Simulation summary

* reaction SiH3N(CH3)2* → N(CH3)2* + SiH3* on Si-terminated tetragonal MoSi2(112) precovered with 3.6 (Cp) per nm², cell cross-section 1.65 nm^2: rev-vdW-DF2 (remark: the layer rearranges into a higher form than its reference, and a lower one may exist; the search may have missed a lower arrangement of the layer) N-Si bond length in the transition state (breaking bond) 2.43 angstrom, abs(ν_imag) at the TS, rigid slab 226 cm⁻¹, q_Bader(ads) at the TS -0.54 e, ΔZPE‡ (forward) -0.01 eV
* third transition state in the aqueous cleavage of the Si-O bond of Si(NH2)3-OSiH3 (a cluster model of silicon oxynitride) by HF2⁻ with NH4⁺, 3 further explicit waters, etchant at 1 mol/L, its parts already together, associative path; at this point: Si-O forms and H transfer: B3LYP-D4/C-PCM length of the Si–O bond to the leaving group 1.681 angstrom, imag. freq. (abs. value) 83 cm⁻¹, r(Si–O, forming) 2.655 angstrom, bond angle between the attacking and departing groups 79 deg
* oxygen interstitial (O_i) in low-density amorphous InGaZnO4, density 5.53 g/cc, site whose relaxed q = 0 state is a peroxy group, bonds in Å: first O to Ga 1.87 and Zn 1.95, second O to Zn 1.96 and 2.19: HSE06 (relaxed in HSE06) (remark: a learned potential made the glass; not checked against measurements, and a related check on crystals missed; the RPA puts such levels lower in energy; one site in one model; includes a lasting rearrangement of the glass; the glass itself moved as HSE06 relaxed it) E_c − ε(-2/0) 1.59 eV
* bare alpha-Al2O3 (0001), F atom (bonded to Ta, and to Al of the surface; one of 3 alike) of intact adsorbed TaF5, surface concentration Γ = 0.73 nm⁻²: r2SCAN ΔSCF on r2SCAN+rVV10 geometries (remark: its lab check passed, but had no case like this) F 1s binding energy (referenced to the vacuum level of the adsorbate-free surface, calibrated to one measured line) 691.38 eV
* amorphous GaZnO_x (Ga/Zn = 1/5), O atom (bonded to 4 Zn; 2.45 Å from the defect) at interstitial H (charge -1; as a hydroxyl; nearest metals Zn at 2.3 Å, Zn at 2.3 Å, Ga at 2.4 Å, Zn at 2.4 Å and Zn at 2.6 Å): r2SCAN meta-GGA (remark: such values missed their lab check; a learned potential made the glass; it may ionize in a larger cell; metals trap two of the electrons, and in HSE06 such forms are almost never as stable as charge +1) electric quadrupole coupling constant C_Q of the O-17 nucleus -1.86 MHz, asymmetry parameter η of the electric field gradient tensor 0.84
* Al2SiO5 on GaN(0001), added Si atom (bonded to 3 N at 1.89 to 1.91 Å; 0.7 Å into the GaN from the interface at the Ga face (0001) of GaN) at a Ga dangling bond (backed by three N) with Si in place of the Ga (charge 0; 0.7 Å into the GaN from the interface at the Ga face (0001) of GaN) in a stack: r2SCAN ΔSCF on HSE06 geometries (remark: atoms' shifts narrowly missed their lab check; one small model of the interface; the frozen core made Si's shifts 12% too large in test molecules; includes this model's interface dipole) Si 2p binding energy shift relative to the average inside the defect-free amorphous Al2SiO5 -2.24 eV
* 2H-WS2 (space group P63/mmc) with Ti replacing 4.17% of the W atoms (7.7×10²⁰ cm⁻³), bulk layered compound, periodic impurities in the neutral charge state, lattice vectors from r2SCAN+rVV10 before doping, SOC off: HSE06 on r2SCAN+rVV10 geometries (remark: not checked against measurements; the valence band edge is ill-defined) calculated mean energy of the in-gap dopant band (VBM = 0) 0.06 eV, calculated lower edge of the in-gap impurity band relative to the VBM -0.02 eV, calculated energy above the VBM of the top of the impurity band in the bandgap 0.30 eV, occupancy of the in-gap impurity band 0.0 %, fraction of the in-gap impurity band localized on Ti 15 %, fraction of the in-gap impurity band localized on the nearest neighbors of Ti 12 %
* polar o-Hf0.5Zr0.5O2 with 12.5% of the cations replaced by Sc and 3.12% of the O sites left vacant as compensation, film orientation (001), +2% biaxial strain, single quasi-random Hf14Zr14Sc4O62 supercell, lowest unconstrained path located for switching 32 formula units: DFT-LDA (remark: not checked against measurements) polarization reversal barrier 18.4 meV per formula unit
* gas-phase dissociative electron attachment e⁻ + Si(GeH3)(NMe2)3 → Si(GeH3)(NMe2)2 + NMe2⁻: ωB97M-V//ωB97X-D3(BJ) (remark: not checked against measurements) thermochemical threshold E_th(0 K) 3.58 eV
* elementary step HCOOH* → HCOO* + H* on CH2CHCH2-covered Rh(211) with 2.8 preadsorbed CH2CHCH2 per nm², cell cross-section 1.07 nm^2: harmonic transition-state theory on r2SCAN+rVV10//rev-vdW-DF2 (remark: the same calculation in rev-vdW-DF2 missed its lab check on clean surfaces' barriers; any barrier to entering the layer is left out; the slab's lower magnetic state isn't used) log10 of the reactive uptake coefficient at 300 °C, excluding site blocking by the layer 0.0
* hydroxylated α-cristobalite SiO2(101) (single silanols, 4.9 OH/nm²), surface O atom (bonded to H and Si, and to Mn of the adsorbate; 0.1 Å above the adsorbate-free surface's top heavy atom) beside the adsorbed product of the step O-H* + MnCp2 → O-Mn(C5H5)* + CpH, surface concentration Γ = 0.61 nm⁻²: PBEsol ΔSCF on r2SCAN+rVV10 geometries (remark: its lab check passed, but had no case like this; the product may have lower forms) O 1s binding energy (referenced to the vacuum level of the adsorbate-free surface, calibrated to one measured line) 539.07 eV, ΔBE(O 1s) vs. the substrate peak 1.13 eV
* amorphous In-Ga oxide (In:Ga = 1:1), O atom (bonded to 1 In and 2 Ga; 3.96 Å from the defect) at interstitial H (charge +1; as a hydroxyl; nearest metals Ga at 2.3 Å, Ga at 2.5 Å, In at 2.7 Å, In at 2.8 Å and Ga at 3.3 Å): r2SCAN meta-GGA (remark: not checked against measurements; a learned potential made the glass; includes a lasting rearrangement of the glass; without the cell's charged background, about 0.2 eV higher per unit of positive charge; with the core hole its sign may differ) ΔE_B(O 1s, initial state) with respect to the pristine-film O average 0.04 eV, O 1s BE shift (initial state only, same atom, defective minus pristine) 0.01 eV
* amorphous Ta50C25N25 with one Ta atom replaced by Al, mean of the per-site values: PBEsol on r2SCAN geometries (remark: not checked against measurements; a learned potential made the glass; some hops end in hardly any well; only 1 site gave a value; sites were chosen for an easy hop of the host's atom) ΔE_a vs Ta self-diffusion, vacancy hop (barrier difference − binding) -1.88 eV
* pristine iridium (111) substrate, C atom (bonded to H and 2 C, and to Ir of the surface; one of 4 alike) of intact adsorbed benzotriazole, surface concentration Γ = 0.98 nm⁻²: RPBE ΔSCF on r2SCAN+rVV10 geometries (remark: not checked against measurements) core-level C 1s binding-energy shift (relative to C bonded to H and 2 C in gaseous benzotriazole, a mean over 4 such atoms, after adding the adsorbate-free surface's work function) -0.73 eV
* bromellite (beryllium monoxide), substitutional Pb impurity at the Be site (PbBe): HSE06 hybrid DFT (remark: spin-orbit coupling matters here, and is left out; the host's gap may be too narrow) ε(-2/-1) − E_v 8.14 eV, E_c − ε(-2/-1) 1.42 eV
* perovskite SrTiO3 with 1 In for Ti and 1 Nb for Ti in 8 formula units, lowest arrangement found, stress-free, space group P1, pseudocubic axes a ≤ b ≤ c: DFT-LDA (remark: not checked against measurements; the cell is polar, so this may be a frozen ferroelectric's response; omits the quantum motion that keeps real SrTiO3 non-polar; includes local shifts around the defects) ionic polarisation (point-charge model, formal valences) 9.2 μC cm⁻²
* c-indium sesquioxide, substitutional Al impurity at the In site adjacent to a substitutional Ga impurity at the In site (AlIn–GaIn), charge +1, spin 1/2, on the In site with 6 O at a mean 2.18 Å and the In site with 6 O at a mean 2.19 Å, about C1 symmetry, nucleus: In with 6 O at 2.12 to 2.22 Å, 2.22 Å from the atom with the most spin: DD-PBE0 on HSE06 geometries (remark: the isotropic part lacks core polarization) ¹¹⁵In isotropic hyperfine constant -101 MHz, b(¹¹⁵In) (A∥ = a + 2b) -2.79 MHz
* cubic boron monoarsenide, B monovacancy adjacent to interstitial H (V_B–H_i), charge 0, C3v symmetry, local vibrational mode: the highest of 2, mainly a stretch of As-H: r2SCAN meta-GGA harmonic frequency shift on replacing the defect's hydrogen with deuterium -614.4 cm⁻¹, harmonic isotopic frequency ratio ω_H/ω_D (D substituted for the H atom of the defect) 1.404
* GaAlAs2 (P-4m2) with Zn on 12.5% of the Ga sites (1.4×10²¹ cm⁻³), ordered alloy, periodic array of neutral dopants, at the undoped r2SCAN lattice, no spin-orbit coupling: HSE06 on r2SCAN geometries (remark: not checked against measurements) number of free holes per dopant atom 1, calculated host bandgap before doping 1.824 eV
* AlH3(N(CH3)3) adsorbed on Mo(110) precovered with 8.0 Cl per nm², cell cross-section 1.12 nm^2: r2SCAN+rVV10//rev-vdW-DF2 (remark: the same calculation in rev-vdW-DF2 missed its lab check on clean surfaces; the layer rearranges into a higher form than its reference, and a lower one may exist; it may split as it lands; an adsorbed state may be short-lived) ΔΔE_ads vs. clean surface (positive = weaker binding) 1.98 eV
* vapor-phase conversion of ZrF4 and GeH4 into ZrHF3 and GeH3F by exchange of ligands: PW6B95-D3(BJ)//ωB97X-D3(BJ) (remark: not checked against measurements) enthalpy change of the reaction at 298 K 165.2 kJ mol⁻¹
* Ge–Si bond cleavage in GeH3-SiH3 (a cluster model of SiGe) by aqueous F⁻ in the presence of NH4⁺, reactants plus 3 explicit H2O, preformed etchant complex conc. 1 M, direct non-adduct route: ωB97M-V/SMD//B3LYP-D4 (remark: this method missed its lab check; the change with temperature is unreliable; rough, as its top isn't a saddle; ωB97M-V's barriers for Ge and SiGe are far above those from measured etch rates) free energy of activation ΔG_act (80 °C, max. rise from reactants or any prior minimum) 171.7 kJ mol⁻¹, log10 of the Eyring rate constant per bond (s⁻¹) at 80 °C and 1 M preassociated etchant -12.5
* hydroxylated monoclinic HfO2(001) (bridging OH density 7.6 nm⁻²), band of the Hf-Cl stretch of Cl bonded to Hf (the lower in wavenumber of 2 such; one mode per cell) at the reacting site before the step O-H* + O-HfCl3* → (O)2HfCl2* + HCl (earlier: HfCl4 binds at O-H and loses Cl as HCl; one surface proton had also moved), supercell cross-section 1.1 nm²: r2SCAN+rVV10 average length of the bonds undergoing the stretching vibration 2.421 angstrom, Cartesian harmonic force constant k coupling the two atoms along their bond 7.8 eV/Å²
* reaction HI* → H* + I* on Ni-terminated δ-Ni2Si(100) (axes b < a < c) precovered with 6.7 I per nm², cell cross-section 1.05 nm^2: RPBE//rev-vdW-DF2 (remark: the barrier may be too high, as the path starts above the reactants' lowest state; the saddle is mainly another motion than the bond's breaking; the reactant is unbound in this method, so this means little) activation barrier relative to the adsorbed reactant 0.29 eV